compound, space group, case, theory, result, experiment
HfO16Ti6Zr, Pmmm, -, TPSS, mean atomic volume 11.2 A^3/atom, -
CaO6Ru2Sr, I-42m, -, GGA-PBEsol, net spin moment 0.31 Bohr magnetons per atom, -
ThSiO4, I41/amd, -, GGA-PBEsol, mean electronic dielectric constant ε∞ 3.781; zero-frequency electronic refractive index (directional average) 1.944; ne − no 0.059, "refractive index = 1.8 (tetragonal, single value listed)"
SnSi3, C2, "neutral Sn vacancy, 32-atom cell", r²SCAN, electronic DOS in a window of about ±0.4 eV centered on the Fermi energy 0.162 states/eV per atom, -